Computed values

B2 NiAl (Pm-3m), V substituting for Al, 1 in 16 | r2SCAN meta-GGA | substitution energy E_sub 1.2 eV
SnInAg5 (No. 123), Ge_Sn, substitution level 1/4 | r2SCAN meta-GGA (remark: doubtful) | substitution energy E_sub 0.4 eV